Simulation summary

Task: estimate the DFT-HSE06 result for RbSnInBr4Cl2 (C2, #5) (remark: doubtful: the cell and its end members may not have kept one structure).
Answer: energy of mixing ΔE_mix (reference states: RbSnInCl6 and RbSnInBr6, both in space group P312) 0.400 meV atom⁻¹